r2SCAN run on Y11Ni4Zn9 (space group Cmmm, orthorhombic) finished: states at the Fermi level per eV per atom of its element (Y 4d) = 0.92, states at the Fermi level per eV per atom of its element (Ni 3d) = 0.28, states at the Fermi level per eV per atom of its element (Zn 3d) = 0.010